Computed values

O6PbTi2 in C2/m, #12
functional: r²SCAN
shear modulus μ: 65.4 GPa
modulus of elasticity: 173 GPa
Poisson's ratio: 0.32
mass density: 6.10 g/cm³
bulk modulus: 158 GPa
universal anisotropy: 0.45

B10CaO19Pu2 in C2, #5
functional: r²SCAN
site-projected magnetic moment of Pu: 4.33 μB

Al3Co4Ta in I4/mmm, #139
functional: r²SCAN
colour parameter L*: 73
a* coordinate in CIELAB color space: 1
CIELAB b*: -3
chroma C*: 3

LaSSeSr in R3m, #160
functional: r2SCAN+rVV10
formation energy: -2.35 eV atom⁻¹

AgH4MoNSe4 in P1, #1
functional: r2SCAN+rVV10
DOS effective mass m_d* of the conduction band: 2.7 m₀
effective density of states in the conduction band at room temperature: 1.1e+20 cm^-3
splitting between the lowest and second-lowest conduction bands: 0.06 eV
m_h: 1.1 m₀
effective hole mass for density of states calculations: 1.5 m₀
N_v at room temperature: 4.8e+19 cm^-3

Tl3Bi2NpSe6 in C2/m
functional: r2SCAN+rVV10
average Bader volume of Tl: 30.7 Å^3
average Bader volume of Bi: 24.0 Å^3
average Bader volume of Np: 22.4 Å^3
average Bader volume of Se: 32.4 Å^3

FFrHO3P in P-1, #2
functional: r²SCAN
energy above the convex hull: 0.0 meV/atom
mass density: 4.43 g/cm³
formation energy with SOC: -2.266 eV atom⁻¹

Re2STe3 in P-1, #2
functional: r2SCAN+rVV10
main component V_zz of the EFG tensor at S: -6.12 ×10²¹ V/m²
EFG asymmetry parameter η at the S site: 0.05
modulus of the sulfur nuclear quadrupole coupling e²Qq/h: 10.3 MHz
highest-frequency S NQR line: 5.14 MHz

PSe5Ti4 in C2/m, #12
functional: r²SCAN
main component V_zz of the EFG tensor at P: -0.68 ×10²¹ V/m²
EFG asymmetry parameter η at the P site: 0.19

ClCs2I5V in Cm, #8
functional: r2SCAN+U+rVV10
formation energy: -1.17 eV atom⁻¹

K4NiO8Pd3 in C2/m, #12
functional: r2SCAN+U
DOS effective mass m_d* of the conduction band: 1.3 m₀
effective density of states in the conduction band at room temperature: 3.7e+19 cm^-3
energy difference from the first conduction band to the next with the same spin: 0.22 eV
m_h: 1.9 m₀
effective hole mass for density of states calculations: 2.3 m₀
N_v at room temperature: 8.9e+19 cm^-3

AuIn3Na3O8 in C2/m, #12
functional: r²SCAN
magnitude of the Au spin magnetic moment with spin-orbit coupling: 0.30 μB